DFT results

Cs1 Ge3 Pt4 in P4/mmm
functional: r²SCAN+rVV10
density: 10.96 g/cm³
energy above competing phases: 17 meV/atom
cohesive energy: 5.12 eV/atom
states at Fermi level: 0.46 per eV per atom

Cl6 K1 La1 Li2 in P312
functional: r²SCAN+rVV10
density: 2.57 g/cm³
cohesive energy: 4.02 eV/atom

Ga1 Ge2 Pt1 Sr2 in P-6m2
functional: a learned potential, harmonic, on a structure that the potential relaxed and DFT didn't
lowest optical phonon at Γ (negative if imaginary) by a learned potential: -78 cm⁻¹
highest phonon at Γ without the LO shift by a learned potential: 266 cm⁻¹
lowest phonon among the waves that double the cell (negative if imaginary) by a learned potential: -71 cm⁻¹
most imaginary phonon (negative, or 0 if there is none) by a learned potential: -78 cm⁻¹
top of the phonon spectrum by a learned potential: 266 cm⁻¹

K2 O3 Sb1 Tl1 in R3
functional: r²SCAN+rVV10
density: 5.00 g/cm³
energy above competing phases: 28 meV/atom
cohesive energy: 3.71 eV/atom